Calculations on Si: silicon with 1 B, 1 N and 2 H added, and 1 Si removed, structure a5ab10 with r²SCAN yield an energy from the start of -3.40 eV.